[r2SCAN] Ta (space group Im-3m, no. 229), under (001)[100] shear, all other stress components relaxed: shortest Ta-Ta distance (among the unstrained crystal's neighbours, at the highest stress) = 2.7 Å, longest Ta-Ta distance (among the unstrained crystal's neighbours, at the highest stress) = 3.51 Å